Calculated properties

formula & space group & system & theory & remark & result \\
\hline
GeSi2N4 & R3m & +2.4% uniaxial strain along [1-100], other dimensions held & GGA-PBE & - & average nearest-neighbour interatomic distance 1.877 angstrom; minimum distance from N to its nearest neighbors 1.822 angstrom; d_max from N to its first coordination shell 2.009 angstrom \\
InSe & - & two-dimensional structure, +1% biaxial strain in its plane & GGA-PBE & - & average nearest-neighbour interatomic distance 2.685 angstrom; thickness between the outermost atoms 5.333 angstrom; minimum distance from Se to its nearest neighbors 2.685 angstrom; d_max from Se to its first coordination shell 2.685 angstrom \\
CuPt-ordered InAs₀.₅Sb₀.₅ & - & +2.4% shear strain between [1-100] and [11-20] & GGA-PBE & - & average nearest-neighbour interatomic distance 2.725 angstrom; minimum distance from Sb to its nearest neighbors 2.816 angstrom; d_max from Sb to its first coordination shell 2.872 angstrom \\
RbLaMn₄As₄ & C2/m & +4.5% shear strain between [010] and [001] & GGA-PBE & - & average nearest-neighbour interatomic distance 2.634 angstrom; minimum distance from La to its nearest neighbors 3.187 angstrom; d_max from La to its first coordination shell 4.052 angstrom \\
Pb₃Sn₂S₅ & C2/m & +1.12% shear strain between [100] and [010] & r²SCAN & - & average nearest-neighbour interatomic distance 2.816 angstrom; d_max from Sn to its first coordination shell 3.280 angstrom \\
PtZrSnSe6 & - & sheet & GGA-PBEsol & - & average nearest-neighbour interatomic distance 2.560 angstrom; thickness between the outermost atoms 3.076 angstrom; a-axis length 6.428 angstrom; ⟨dNN⟩ (Pt site, 6-fold coordination) 2.520 angstrom \\
VTiGe2 & Cmmm & on the lattice of HfTiGe2 & GGA-PBE & - & average nearest-neighbour interatomic distance 2.675 angstrom; ⟨dNN⟩ (V site, 12-fold coordination) 2.932 angstrom \\
CuCo₂Ni & P3m1 & on the lattice of IrCo2Ni & GGA-PBEsol & - & average nearest-neighbour interatomic distance 2.470 angstrom; ⟨dNN⟩ (Cu site, 12-fold coordination) 2.576 angstrom \\
SnSSe & - & two-dimensional structure, +3% biaxial strain in its plane & GGA-PBE & - & average nearest-neighbour interatomic distance 2.690 angstrom; thickness between the outermost atoms 2.997 angstrom; minimum distance from Sn to its nearest neighbors 2.661 angstrom; d_max from Sn to its first coordination shell 2.748 angstrom \\
Ti₃Se₅S & - & two-dimensional structure, +0.5% biaxial strain in its plane & GGA-PBE & - & average nearest-neighbour interatomic distance 2.503 angstrom; thickness between the outermost atoms 3.107 angstrom; minimum distance from Ti to its nearest neighbors 2.421 angstrom; d_max from Ti to its first coordination shell 2.584 angstrom \\
Nb2MoWS8 & - & sheet, -1% biaxial strain in its plane & GGA-PBE & - & average nearest-neighbour interatomic distance 2.433 angstrom; thickness between the outermost atoms 3.185 angstrom; minimum distance from W to its nearest neighbors 2.420 angstrom; d_max from W to its first coordination shell 2.422 angstrom \\
Zr₄Al₃ & P6/mmm & +2.4% biaxial strain in the (0001) plane, other dimensions held & r²SCAN & - & average nearest-neighbour interatomic distance 2.828 angstrom; minimum distance from Zr to its nearest neighbors 2.586 angstrom; d_max from Zr to its first coordination shell 3.466 angstrom \\
ordered Cr₃Ga₀.₅Al₀.₅ & Pm3̄ & on the lattice of Mo6GaAl & GGA-PBEsol & doubtful & average nearest-neighbour interatomic distance 2.276 angstrom; ⟨dNN⟩ (Cr site, 14-fold coordination) 2.864 angstrom \\
ordered ZnSe₀.₈₇₅Te₀.₁₂₅ & R3m & +1.5% uniaxial strain along [0001], other dimensions held & GGA-PBEsol & - & average nearest-neighbour interatomic distance 2.468 angstrom; minimum distance from Se to its nearest neighbors 2.445 angstrom; d_max from Se to its first coordination shell 2.467 angstrom \\
ordered SnS₀.₅Se₀.₅ & Pmm2 & on the lattice of Pb2SSe & GGA-PBE & - & average nearest-neighbour interatomic distance 2.850 angstrom; ⟨dNN⟩ (Sn site, 6-fold coordination) 3.076 angstrom \\
RuNbO₄ & Cmmm & +2.4% biaxial strain in the (100) plane, other dimensions held & GGA-PBE & - & average nearest-neighbour interatomic distance 2.034 angstrom; minimum distance from O to its nearest neighbors 2.021 angstrom; d_max from O to its first coordination shell 2.122 angstrom \\
TiNiSi₄ & R3̄m & +1% uniaxial strain along [11-20], other dimensions held & GGA-PBEsol & - & average nearest-neighbour interatomic distance 2.354 angstrom; minimum distance from Ti to its nearest neighbors 2.580 angstrom; d_max from Ti to its first coordination shell 2.739 angstrom \\
Al₃Ta₃As₈ & P6̄ & on the lattice of Al3V3As8 & GGA-PBEsol & - & average nearest-neighbour interatomic distance 2.448 angstrom; ⟨dNN⟩ (Ta site, 5-fold coordination) 2.563 angstrom \\
Cs2TeBrF6 & Fm-3m & on the lattice of Cs2SeBrF6 & r²SCAN & - & average nearest-neighbour interatomic distance 2.369 angstrom; ⟨dNN⟩ (Te site, 6-fold coordination) 2.001 angstrom \\
C & - & two-dimensional structure, +1.2% biaxial strain in its plane & GGA-PBEsol & - & average nearest-neighbour interatomic distance 1.438 angstrom; thickness between the outermost atoms 0.000 angstrom; minimum distance from C to its nearest neighbors 1.438 angstrom; d_max from C to its first coordination shell 1.438 angstrom \\
ordered Zr₀.₅Hf₀.₅N & Pmmn & -2.25% uniaxial strain along [010], other dimensions held & GGA-PBE & - & average nearest-neighbour interatomic distance 2.252 angstrom; minimum distance from Zr to its nearest neighbors 2.285 angstrom; d_max from Zr to its first coordination shell 2.293 angstrom \\
CrB-type SrSi & - & +2.4% biaxial strain in the (100) plane, other dimensions held & GGA-PBE & - & average nearest-neighbour interatomic distance 2.915 angstrom; minimum distance from Sr to its nearest neighbors 3.293 angstrom; d_max from Sr to its first coordination shell 4.144 angstrom \\
MoPt & P4/mmm & on the lattice of CoPt & GGA-PBEsol & - & average nearest-neighbour interatomic distance 2.622 angstrom; ⟨dNN⟩ (Mo site, 12-fold coordination) 2.634 angstrom \\
ordered PbHf₀.₅Zr₀.₅O₃ & R3m & +1% uniaxial strain along [11-20], other dimensions held & GGA-PBEsol & - & average nearest-neighbour interatomic distance 2.110 angstrom; minimum distance from Zr to its nearest neighbors 2.036 angstrom; d_max from Zr to its first coordination shell 2.182 angstrom \\
CuPt & P4/mmm & +2.25% shear strain between [100] and [001] & r²SCAN & - & average nearest-neighbour interatomic distance 2.559 angstrom; minimum distance from Pt to its nearest neighbors 2.612 angstrom; d_max from Pt to its first coordination shell 2.849 angstrom \\
Li₂Ca₂Mg₂O₅ & P3̄m1 & on the lattice of Li2Sr2Mg2O5 & GGA-PBE & - & average nearest-neighbour interatomic distance 2.241 angstrom; ⟨dNN⟩ (Ca site, 6-fold coordination) 2.425 angstrom \\
Cd2BVO6 & R3 & on the lattice of Mg2BVO6 & GGA-PBEsol & - & average nearest-neighbour interatomic distance 1.643 angstrom; ⟨dNN⟩ (Cd site, 6-fold coordination) 2.197 angstrom \\
ordered W₀.₅Mo₀.₅CO & Cm & +2% uniaxial strain along [010], other dimensions held & PBE+D3(BJ) & - & average nearest-neighbour interatomic distance 1.630 angstrom; minimum distance from W to its nearest neighbors 2.105 angstrom; d_max from W to its first coordination shell 2.136 angstrom \\
Fe2CoNi & P4/mmm & +1% biaxial strain in the (001) plane, other dimensions held & GGA-PBE & - & average nearest-neighbour interatomic distance 2.482 angstrom; minimum distance from Co to its nearest neighbors 2.479 angstrom; d_max from Co to its first coordination shell 2.920 angstrom \\
rock salt LaBi & - & on the lattice of LaSb & GGA-PBEsol & - & average nearest-neighbour interatomic distance 3.224 angstrom; ⟨dNN⟩ (Bi site, 6-fold coordination) 3.224 angstrom \\
CoBiTe & P2/m & +2.4% uniaxial strain along [100], other dimensions held & GGA-PBE & - & average nearest-neighbour interatomic distance 2.603 angstrom; minimum distance from Bi to its nearest neighbors 2.677 angstrom; d_max from Bi to its first coordination shell 2.685 angstrom \\
ZrVC2 & R-3m & on the lattice of TiVC2 & GGA-PBE & - & average nearest-neighbour interatomic distance 2.087 angstrom; ⟨dNN⟩ (Zr site, 6-fold coordination) 2.205 angstrom \\